DFT results

At the rVV10 level, Nb2CSe2 (P-3m1) shows a D(E) averaged from about 0.4 eV below to about 0.4 eV above E_F of 0.269 states/eV per atom.

At the mBEEF level, TaN (P-62m) shows a D(E) averaged from about 0.4 eV below to about 0.4 eV above E_F of 0.109 states/eV per atom.

According to HISS, the (100) surface of Rh2InP (Pmmn) (7.1 Å film) (remark: doubtful) has a WF of 4.80 eV.

According to MS-B86bl, the Pb_{Mo} defect in WC-type MoC (substitution level 1/18) has a D(E) averaged from about 0.4 eV below to about 0.4 eV above E_F of 0.270 states/eV per atom.